Calculated properties

Formula & Space group & Case & Theory & Density of states within about 0.2 eV of the Fermi level [states/eV per atom] \\
\hline
tetragonal titanium silicide Ti8Si(100) surface & I4/mmm, #139 & slab thickness = 17.2 Å & DFT-PBEsol & 1.267 \\